Computed values

Calculations on CeAl2 (Fd-3m) with DFT-PBE yield an elastic stiffness coefficient c33 of 155 GPa, an elastic stiffness coefficient c44 of 42.6 GPa and an elastic stiffness coefficient c66 of 42.6 GPa.
Calculations on Al1 Ca1 F6 Li1 (P-31c) with r²SCANh yield an elastic stiffness coefficient c33 of 114 GPa, an elastic stiffness coefficient c44 of 54.4 GPa and an elastic stiffness coefficient c66 of 39.8 GPa.